DFT results

compound & system & theory & remark & result \\
\hline
a-InGaZnO$_4$ model prepared by cooling at 270 K/ps & O atom (bonded to 2 In and 1 Ga; 2.95 Å from the defect) at an O vacancy holding two H (charge 0; as two H on metals; the missing O was bonded to 2 In and 2 Zn; nearest metals Zn at 1.8 Å, Zn at 2.0 Å, In at 2.2 Å, Ga at 3.4 Å and Ga at 3.5 Å) & LAK on r2SCAN geometries & such values missed their lab check; a learned potential made the glass; includes a lasting rearrangement of the glass & nuclear quadrupole coupling constant C_Q of ¹⁷O 4.35 MHz \\
methylated amorphous SiO2 (a model of SiOCH), with 2.8 Si-CH3 and 1.4 OH per nm², carrying the product of O-H* + Ru(EtCp)(dmpd) → O-Ru(EtCp)* + Hdmpd & H2 adsorbed, 1.45 nm² cell, gas at 10 Pa & transition-state theory on ωB97M-V//r2SCAN+rVV10 & not checked against measurements; one patch of a glass that a learned potential made; the precursor's own reaction is doubtful; the slab may have a lower form & log10 of the fractional coverage of physisorbed or chemisorbed intact molecules in equilibrium with the gas at 250 °C, not counting reactions -6.5 \\